DFT results

MnRhPd6 [C2/m]
functional: DFT (r2SCAN)
G: 65.6 GPa
E-modulus: 175 GPa
Poisson coefficient: 0.34
density ρ: 11.2 g/cc
hydrostatic bulk modulus: 177 GPa
universal elastic anisotropy index: 0.98

C18H16FNO [P21]
functional: r2SCAN+rVV10 shifted to the HSE06 gap
photon energy hν at the 1 per micron onset of direct absorption: 4.07 eV
calculated onset energy in excess of the band gap Eg: 0.00 eV
photon energy hν at the 10 per micron onset of direct absorption: 4.20 eV
coefficient of direct absorption for 589 nm light: 0.00 per μm
theoretical maximum power conversion efficiency of a 0.5 μm thick solar cell from direct absorption: 0.0 %

C₈H₇IO [#9]
functional: r2SCAN+rVV10
average partial charge on carbon by Bader partitioning: 0.07 e
average partial charge on hydrogen by Bader partitioning: 0.07 e
average partial charge on oxygen by Bader partitioning: -1.20 e
average partial charge on iodine by Bader partitioning: 0.16 e

scandium titanium rhodium silicide Sc₂TiRh₅Si₂ [#127]
functional: DFT (r2SCAN)
calculated energy band gap: 0.00 eV